Computed values

compound; space group; case; theory; volume [Å³/atom]
Sn₂Si₄C₃Ge₃; Pmm2; under biaxial strain of -2% in the (010) plane; DFT (PBEsol); 16.7